Calculated properties

## rhombohedral Sb [R-3m]
r2SCAN+rVV10 results
enthalpy of formation: 0.00 eV atom⁻¹
experiment: Sb (amorphous, IV explosive): formation enthalpy 2.54 kcal/mol (298 K)

## K2BaSrSb2 [P-6m2]
r2SCAN+rVV10 results
enthalpy of formation: -1.00 eV atom⁻¹

## rhombohedral Gd2HfOs6 [R-3m, rhombohedral]
r2SCAN results
enthalpy of formation: -0.26 eV atom⁻¹

## TaNiOs2 [Pnma]
r2SCAN results
enthalpy of formation: -0.24 eV atom⁻¹

## monoclinic Rb4Fe3F13 [P2/m, monoclinic]
r2SCAN+U results
enthalpy of formation: -2.85 eV atom⁻¹

## La2Cu2O5 [Pbam]
r2SCAN results
enthalpy of formation: -2.40 eV atom⁻¹

## Gd6Mg2Zn [Immm]
PBE results
enthalpy of formation: -0.10 eV atom⁻¹

## orthorhombic LiAgO2 [Imm2, orthorhombic]
r2SCAN+rVV10 results
enthalpy of formation: -0.84 eV atom⁻¹

## tetragonal Zr2Pb [I4/mmm, tetragonal]
r2SCAN results
enthalpy of formation: -0.31 eV atom⁻¹

## monoclinic BaBO2Cl [P21, monoclinic]
r2SCAN+rVV10 results
enthalpy of formation: -2.96 eV atom⁻¹

## tetragonal Sc2Ir5GaB2 [P4/mbm, tetragonal]
PBE results
enthalpy of formation: -0.82 eV atom⁻¹

## monoclinic Lu3Ta2O9(OH) [Pc, monoclinic]
r2SCANh results
enthalpy of formation: -3.35 eV atom⁻¹

## triclinic Na4CaO3 [P-1, triclinic]
r2SCAN results
enthalpy of formation: -1.74 eV atom⁻¹

## orthorhombic Ca6NiCdSn [Immm, orthorhombic]
r2SCAN results
enthalpy of formation: -0.30 eV atom⁻¹

## rhombohedral Li3Ni6BeB2 [R-3m, rhombohedral]
r2SCAN results
enthalpy of formation: -0.18 eV atom⁻¹

## monoclinic CuBr2 [C2/c, monoclinic]
rev-vdW-DF2 results
enthalpy of formation: -0.22 eV atom⁻¹
experiment: CuBr2 (C2/m): formation enthalpy -141.8 kJ/mol, or -0.4899 eV/atom (298.15 K)

## P4Se5S [Cm]
vdW-DF3-opt2 results
enthalpy of formation: -0.01 eV atom⁻¹

## tetragonal BaO·2H2O [P4mm, tetragonal]
r2SCAN+rVV10 results
enthalpy of formation: -1.56 eV atom⁻¹
experiment: Ba(OH)2(H2O) (phase not stated): formation enthalpy -299 kcal/mol (298 K)

## monoclinic SnNbF7 [P21/m, monoclinic]
r2SCAN results
enthalpy of formation: -3.05 eV atom⁻¹

## orthorhombic AgBiSCl2 [Cmcm, orthorhombic]
r2SCAN+D4 results
enthalpy of formation: -0.80 eV atom⁻¹

## tetragonal Zr3Fe4Ge4 [I4/mmm, tetragonal]
r2SCAN results
enthalpy of formation: -0.51 eV atom⁻¹

## Mo2Si4O7(PO4)4 [P-1]
r2SCAN+U results
enthalpy of formation: -2.59 eV atom⁻¹

## MnPS4 [P-1]
r2SCAN+rVV10 results
enthalpy of formation: -0.55 eV atom⁻¹

## YTa2C3 [P-3m1]
r2SCAN results
enthalpy of formation: -0.67 eV atom⁻¹

## cubic Y2PdBi2 [Pn-3m, cubic]
PBE results
enthalpy of formation: -0.80 eV atom⁻¹

## hexagonal CsTl3F4 [P63mc, hexagonal]
r2SCAN results
enthalpy of formation: -2.10 eV atom⁻¹

## Ti6InPb [P4/mmm]
r2SCAN results
enthalpy of formation: -0.15 eV atom⁻¹

## LiGd2AuO6 [P21/c]
PBE results
enthalpy of formation: -2.05 eV atom⁻¹

## paraelectric SbSI
rev-vdW-DF2 results
enthalpy of formation: -0.35 eV atom⁻¹
experiment: SbSI (phase not stated): formation enthalpy -25.4 kcal/mol, or -0.367 eV/atom (vapour pressure measurement)

## orthorhombic NbO2 [Pbca, orthorhombic]
r2SCAN results
enthalpy of formation: -2.78 eV atom⁻¹
experiment: NbO2 (I41/a): formation enthalpy -799.3 kJ/mol, or -2.761 eV/atom (298 K)

## rhombohedral Bi5As3Te3 [R3m, rhombohedral]
r2SCAN+rVV10 results
enthalpy of formation: -0.12 eV atom⁻¹

## triclinic LiCuNi2O4 [P-1, triclinic]
r2SCAN results
enthalpy of formation: -1.24 eV atom⁻¹